Experimentally, Cu2V2O7 (C2/c) has a density of 3.869 g/cm³ (β (ziesite), calculated from X-ray cell). ziesite (Cu2V2O7) was studied in r²SCAN+U+rVV10, where its density equals 3.92 g/cm3 and its decomposition energy ΔEd (compound minus competing phases) equals 14 meV atom⁻¹.